## Cu₂Nb₂O₇ [C2/m, no. 12]
HSE06 results
volume per atom: 13.5 Å3/atom

## Ba5SrTi4O14 [Amm2]
r2SCAN results
theoretical smallest valence-to-conduction band gap at the same k-point: 2.313 eV

## BaAg2Ge2 [I4/mmm], +2.4% uniaxial strain along [100]
PBEsol results
D(E) averaged from about 0.2 eV below to about 0.2 eV above EF: 0.367 states/eV per atom
E(ε) − E(0): 3.473 meV atom⁻¹
uniaxial stress (tension positive): 2.196 GPa

## Sr₃Hf₂S₇ [I4/mmm, no. 139], on the lattice of Ba3Hf2S7
LAK results
me*: 0.30 m_0

## C₄Cl₃CoO₄Ge [R3, no. 146], at 0.5 GPa
rVV10 results
me*: 2.15 m_0

## VAs [I4₁md, no. 109]
r2SCAN0 results
volume per atom: 14.3 Å3/atom

## Sr₂RhAl [R3m, no. 160]
r2SCAN results
theoretical energy gap: 0.00 eV

## MnRhPtNi [Pmmm, no. 47]
SevenNet-0 (machine-learned potential) results
ΔHf: -0.22 eV atom⁻¹

## MoSbF₆ [R3̄, no. 148]
PBEsol results
ΔHf: -2.18 eV atom⁻¹

## beta-KrF2 [P42/mnm], at 4 GPa
HSE06+D3 results
theoretical smallest valence-to-conduction band gap at the same k-point: 5.206 eV
direction-averaged hole mass mh (harmonic mean): 1.644 m_0

## Zn4S2SeTe [P3m1], +1% uniaxial strain along [0001]
PBEsol results
volume per atom: 22.1 Å3/atom

## BaCuZnAl [R3m, no. 160]
GAM results
D(E) averaged from about 0.2 eV below to about 0.2 eV above EF: 0.547 states/eV per atom
average electron speed at the Fermi level: 4.894 10⁵ m/s

## Hf3Fe [Pnma]
LAK results
D(E) averaged from about 0.4 eV below to about 0.4 eV above EF: 0.962 states/eV per atom

## PtCo4In [P-6m2]
MACE-MPA-0 (machine-learned potential) results
ΔHf: 0.21 eV atom⁻¹

## Tl₂Cu₂ZrSe₄ [C2/m, no. 12], -0.5% biaxial strain in the (001) plane
HSE06 results
length of lattice vector a: 14.37 angstrom
lattice parameter b: 3.920 angstrom
lattice constant c: 7.991 angstrom
calculated density: 7.346 g/cc
average nearest-neighbour interatomic distance: 2.643 angstrom
minimum first-shell distance around Se: 2.435 angstrom

## Al5As4P [I-4]
GFN1-xTB (tight binding) results
elastic tensor component C44: 40.88 GPa
polycrystalline Poisson's ratio ν (Hill average): 0.307
empirical-model Hv: 4.548 GPa
longitudinal sound velocity vl (polycrystalline): 5.493 km s⁻¹
polycrystalline transverse sound velocity: 2.899 km s⁻¹
Debye temperature from elastic constants: 346.6 K